First-principles data

Task: estimate the PBEsol result for rutile SnO₂.
Answer: bulk modulus B_0 190 GPa
As measured, SnO2 (P42/mnm) has a bulk modulus of 218 GPa (cassiterite, isothermal).

Task: estimate the HSE06 result for HfZrSi in P4/nmm, no. 129.
Answer: bulk modulus B_0 128 GPa

Task: estimate the PET-OMat-S (machine-learned potential) result for PdAuAgSn in I4̄m2, no. 119 (remark: doubtful: it relaxed to a cell whose proportions differ from the given one's by over 8%).
Answer: bulk modulus B_0 103 GPa

Task: estimate the PBEsol result for NaInAs2O7 in C2.
Answer: bulk modulus B_0 90 GPa

Q: What does PBEsol give for Cu2InAlSe4 in I-42m?
A: The bulk modulus B_0 is 68 GPa.

Q: What does PBEsol give for Sn₂GeSiO₈ in Imm2, no. 44?
A: The bulk modulus B_0 is 208 GPa.

Q: What does MACE-MPA-0 (machine-learned potential) give for In₂BiSbS₆ in Pmn2₁, no. 31?
A: The bulk modulus B_0 is 17 GPa.

Task: estimate the PBEsol result for K₂Ca₂I₅Br in Amm2, no. 38.
Answer: bulk modulus B_0 17 GPa

Q: What does PBEsol give for PtAg₅ in P6̄m2, no. 187?
A: The bulk modulus B_0 is 141 GPa.

Task: estimate the PET-OMat-S (machine-learned potential) result for CsLaSe₂ in P3̄m1, no. 164.
Answer: bulk modulus B_0 29 GPa

Q: What does HSE06 give for SrNiSi₂ in R3̄m, no. 166?
A: The bulk modulus B_0 is 85 GPa.

Task: estimate the PET-OMat-S (machine-learned potential) result for Hf₂VAu in P4/mmm, no. 123.
Answer: bulk modulus B_0 126 GPa

Task: estimate the HSE06 result for BaRhCoP₂ in I4̄m2, no. 119.
Answer: bulk modulus B_0 101 GPa

Q: What does PET-MAD-S 1.6 (machine-learned potential) give for SnSi₅C₆ in P31m, no. 157?
A: The bulk modulus B_0 is 198 GPa.

Q: What does HSE06+D3(BJ) give for Cu₂TeI₂Br₄ in P1̄, no. 2?
A: The bulk modulus B_0 is 20 GPa.

Q: What does PBEsol give for LiGaTe2 in R-3m?
A: The bulk modulus B_0 is 38 GPa.

Task: estimate the PBEsol result for Zr₄Ta₄CuAu₃ in I4mm, no. 107.
Answer: bulk modulus B_0 161 GPa

Task: estimate the PET-MAD-S 1.6 (machine-learned potential) result for MgSc₂Hf in P4/mmm, no. 123.
Answer: bulk modulus B_0 54 GPa

Q: What does PET-OMAD-S (machine-learned potential) give for La₂AgCd₃ in P6̄m2, no. 187?
A: The bulk modulus B_0 is 54 GPa.

Q: What does PET-OMat-S (machine-learned potential) give for CrMn₂Ga in Fm3̄m, no. 225?
A: The bulk modulus B_0 is 156 GPa.

Task: estimate the PBEsol result for SrAgRhH6 in F-43m.
Answer: bulk modulus B_0 56 GPa

Q: What does PBEsol give for AuSnAs in R3m, no. 160?
A: The bulk modulus B_0 is 48 GPa.

Q: What does PBEsol give for Ti₂VPd₃Ge₃ in Amm2, no. 38 (remark: not the ground state; doubtful)?
A: The bulk modulus B_0 is 174 GPa.

Task: estimate the HSE06 result for Mg₄AuIn in I422, no. 97.
Answer: bulk modulus B_0 49 GPa